Computed values

We ran optB88-vdW//r²SCAN+rVV10 on the reaction Ru(tmm)(CO)3 → Ru(tmm)(CO)2* + CO* (Ru(tmm)(CO)3 = tricarbonyl(trimethylenemethane)ruthenium) at a full inhibitor layer of CF3C2H4SH (bound by CF3C2H4SH → C3H4SF3* + ½ H2; 5.6 per nm²) on bare TiN(100) (1.78 nm² cell) (remark: not checked against measurements; from a constrained structure, not a true saddle) and found that its ΔE‡ relative to the separated reactants is 8.32 eV, its ΔE‡ (from the adsorbed state) is 8.69 eV and its transition-state energy difference between the inhibited and uninhibited surfaces (inhibited − uninhibited, each at its best site) is 8.89 eV. We ran r²SCAN+rVV10 on the reaction O-H* + ZnEt2 → O-ZnEt* + C2H6 (ZnEt2 = diethylzinc) on amorphous HfO2 film surface with an areal OH density of 6.7/nm² (in-plane cell area 1.19 nm²) (remark: not checked against measurements; one patch of a glass that a learned potential made) and found that its reaction energy to the adsorbed products, relative to the separated reactants is -2.24 eV, its ΔE_rxn (separated reactants → separated products) is -1.92 eV, its reaction energy between isolated reactants and isolated products, surface annealed is -2.03 eV and its ΔE_des (gaseous product) is 0.31 eV. We ran transition-state theory on rev-vdW-DF2//r²SCAN+rVV10 on the reaction Al(iBu)3 → C12H26Al* + H* (by C-H scission; Al(iBu)3 = triisobutylaluminium) at a full inhibitor layer of aniline (bound by aniline → C6H6N* + ½ H2; 1.9 per nm²) on clean (0001) surface of ruthenium (surface cell area 1.57 nm², p = 10 Pa) (remark: not checked against measurements; with estimated vibrations) and found that its Arrhenius activation energy E_a with the adsorbed state as initial state, T = 250 °C is 1.22 eV, its log10 of the rate constant from the adsorbed state in s⁻¹ at 250 °C is 1.3, its log10 k_r (reverse reaction, k_r in s⁻¹) at 250 °C is 4.4 and its log10 of the reactive sticking coefficient at 250 °C is -1.0. We ran HSE06-D3(BJ)//r²SCAN+rVV10 on the reaction MoCl5 → MoCl4* + Cl* at a full inhibitor layer of benzoic acid (bound by PhCOOH + OH* → C7H5O2* + H2O; 4.5 per nm²), less one molecule per cell, on amorphous Al2O3 film surface with an areal OH density of 7.2/nm² (in-plane cell area 1.11 nm²) (remark: not checked against measurements; a product has no bond to the surface, and might desorb; a surface atom is drawn up, over an unknown barrier; one patch of a glass that a learned potential made; the slab has a lower form) and found that its reaction energy to the adsorbed products, relative to the separated reactants is -1.20 eV. When bis(ethylcyclopentadienyl)ruthenium adsorbed on a full inhibitor layer of butanethiol (bound by BuSH → C4H9S* + ½ H2; 5.9 per nm²) on clean (100) surface of copper (in-plane cell area 1.01 nm²) is calculated with r²SCAN+rVV10 (remark: not checked against measurements; crowded by its periodic images), the E_ads of the molecule (negative = bound) is -0.70 eV. We ran optB88-vdW//r²SCAN+rVV10 on bis(cyclopentadienyl)ruthenium adsorbed on amorphous Si2N2O with 1.7 NH2, 3.4 OH and 3.4 NH per nm² (1.18 nm² cell) (remark: not checked against measurements; one patch of a glass that a learned potential made; the slab has a lower form) and found that its E_ads of the molecule (negative = bound) is -0.90 eV. When the reaction SiH2(NEt2)2 → SiH(NEt2)2* + H* (SiH2(NEt2)2 = bis(diethylamino)silane) at a full inhibitor layer of aniline (bound by aniline → C6H6N* + ½ H2; 2.7 per nm²), less one molecule per cell, on clean (110) surface of tungsten (in-plane cell area 1.48 nm²) is calculated with r²SCAN+rVV10 (remark: an unconfirmed saddle), the length of the reacting Si–H bond in the transition-state structure is 2.10 Å, the length of the reacting Si–W bond in the transition-state structure is 2.51 Å and the length of the reacting H–W bond in the transition-state structure is 1.78 Å. We ran HSE06-D3(BJ)//r²SCAN+rVV10 on the reaction O-H* + Hf(NMe2)4 → O-Hf(NMe2)3* + HNMe2 (Hf(NMe2)4 = tetrakis(dimethylamido)hafnium) at a full inhibitor layer of butanethiol (bound by BuSH + OH* → C4H9S* + H2O; 5.8 per nm²), less one molecule per cell, on hydroxylated hexagonal La2O3(0001) (10.0 OH/nm²) (in-plane cell area 1.20 nm²) (remark: not checked against measurements; from a constrained structure, not a true saddle; the slab has a lower form; the surface has many forms, and lower ones may exist) and found that its ΔE‡ relative to the separated reactants is 4.23 eV, its ΔE‡ (from the adsorbed state) is 4.97 eV and its transition-state energy difference between the inhibited and uninhibited surfaces (inhibited − uninhibited, each at its best site) is 6.15 eV.